Simulation summary

Q: What does PBE0-D3(BJ)//ωB97X-D3(BJ) give for the gas-phase dissociation ZnCpMe → ZnCp + CH3 (remark: not checked against measurements)?
A: The bond cleavage energy at 0 K is 2.97 eV.

Q: What does B2GP-PLYP-D3(BJ)//ωB97X-D3(BJ) give for H atom loss from gaseous GaH3 to form GaH2 (remark: not checked against measurements)?
A: The bond cleavage energy at 0 K is 3.36 eV.